Calculated properties

## BaAgTeF in No. 129
DFT (LDA) results
volume: 22.9 Å³/atom

## FeSbO₄ (iron antimonate) in No. 65, +1.2% uniaxial strain along [010]
DFT (r2SCAN) results
volume: 11.2 Å³/atom